DFT results

Q: What does r²SCAN+SOC give for the (11-20) surface of VMo2C2 [R-3m] (7.4 Å film)?
A: The vacuum work function is 4.06 eV.

Task: estimate the GGA-PBEsol result for LaPdZnGa₂(100) [I-4m2, tetragonal] (8.7 Å slab).
Answer: vacuum work function 3.63 eV

Task: estimate the r²SCAN+SOC result for the (100) surface of Sc5GeSe5 [C2/m] (5.7 Å film).
Answer: vacuum work function 3.93 eV

Task: estimate the r²SCAN result for AgCu₉(101) [P4/m, tetragonal] (12.2 Å slab).
Answer: vacuum work function 4.37 eV

Q: What does r²SCAN give for Sc₄Bi₂O(100) [I4/mmm, tetragonal] (10.7 Å slab)?
A: The vacuum work function is 3.45 eV.

Task: estimate the r²SCAN result for Y₄CTe₂(001) [C2/m, monoclinic] (21.8 Å slab).
Answer: vacuum work function 2.73 eV

Q: What does WC give for ordered Sr₀.₅Ca₁.₅Ge(110) [Pmc2₁, orthorhombic] (4.3 Å slab) (remark: doubtful: the k-mesh, or the interpolation on it, may be too coarse)?
A: The vacuum work function is 0.95 eV.

Task: estimate the GGA-PBEsol result for a (001)-oriented slab of NbRh (around 11 angstroms thick, outermost niobium swapped out for vanadium).
Answer: vacuum work function 4.51 eV

Task: estimate the GGA-PBEsol result for a (100) film of CaScTaIr2 (about 9 Å thick, with Cu for the outermost Ir).
Answer: vacuum work function 3.28 eV

Task: estimate the HLE17 result for a (101)-oriented slab of MoCr₈ (approx. thickness: 8 Å, orientation: {310} (parent cubic basis), substitution: W for outermost Cr).
Answer: vacuum work function 4.47 eV

Task: estimate the rev-vdW-DF2 result for a freestanding sheet of NbSnS₄ [C2/m, monoclinic] (1L).
Answer: vacuum work function 5.87 eV

Task: estimate the HSE12s result for the (100) surface of Ni4Cu3Al [I4/mmm] (7.2 Å film).
Answer: vacuum work function 4.59 eV

Task: estimate the HSE result for a (110)-oriented slab of MgScZr₂ (with a thickness of about 9 Å).
Answer: vacuum work function 3.54 eV

Q: What does SG4 give for Sc₆SeS₅(010) [C2/m, monoclinic] (11.0 Å slab)?
A: The vacuum work function is 2.78 eV.

Task: estimate the HSE result for the (100) surface of LaNb2Al4 [I4/mmm] (7.0 Å film).
Answer: vacuum work function 4.33 eV

Task: estimate the r²SCAN+rVV10 result for Sc₂Co₂Zn(100) [Immm, orthorhombic] (5.9 Å slab).
Answer: vacuum work function 4.07 eV

Task: estimate the GGA-PBEsol result for the (101) surface of Mg5IrPd4 [P4/mmm] (9.3 Å film).
Answer: vacuum work function 3.91 eV

Q: What does GGA-PBEsol give for NbIrIn(10-10) [P-62m, hexagonal] (6.7 Å slab)?
A: The vacuum work function is 4.43 eV.

Q: What does HSE give for MgAu₈Ga₂(100) [C2/m, monoclinic] (14.2 Å slab)?
A: The vacuum work function is 4.49 eV.

Q: What does optB88-vdW give for TaNb₂C₃(100) [P4/nmm, tetragonal] (4.7 Å slab)?
A: The vacuum work function is 4.41 eV.

Task: estimate the GGA-PBEsol result for Ba₈ZnGa₂(110) [C2/m, monoclinic] (16.4 Å slab).
Answer: vacuum work function 2.34 eV

Task: estimate the HSE result for the (001) surface of Au5Cu6Zn [Immm] (17.7 Å film).
Answer: vacuum work function 4.65 eV

Task: estimate the vdW-DF2 result for Ca₃Ag₃As₂Sb(10-10) [P-62m, hexagonal] (18.7 Å slab).
Answer: vacuum work function 2.75 eV

Q: What does HSE12s give for MgZrIrIn(110) [F-43m, cubic] (6.9 Å slab) (remark: doubtful: the k-mesh, or the interpolation on it, may be too coarse)?
A: The vacuum work function is 3.85 eV.

Q: What does BEEF-vdW give for Ti₃Bi(100) [I4/mcm, tetragonal] (10.7 Å slab)?
A: The vacuum work function is 4.12 eV.

Task: estimate the GGA-PBEsol result for Ti₃Ge(110) [Cmcm, orthorhombic] (10.0 Å slab).
Answer: vacuum work function 3.50 eV

Task: estimate the r²SCAN result for the (10-10) surface of Mg3RhPt2In3 [P-62m] (20.0 Å film).
Answer: vacuum work function 4.15 eV

Task: estimate the LDA result for CrGeO₄(110) [I4₁md, tetragonal] (6.6 Å slab).
Answer: vacuum work function 6.67 eV

Q: What does GGA-PBEsol give for Y₆As₅Bi(010) [C2/m, monoclinic] (18.6 Å slab)?
A: The vacuum work function is 3.72 eV.

Q: What does HSE06+D3(BJ) give for a freestanding sheet of Cu₂VS₄ [P-42m, tetragonal] (1L)?
A: The vacuum work function is 6.45 eV.

Task: estimate the GGA-PBEsol result for ScCuGe(10-10) [P-62m, hexagonal] (11.1 Å slab).
Answer: vacuum work function 3.21 eV

Task: estimate the v2-sregTM result for ordered Zr₀.₅Ti₀.₅MoC₂(010) [C2/m, monoclinic] (6.2 Å slab).
Answer: vacuum work function 3.86 eV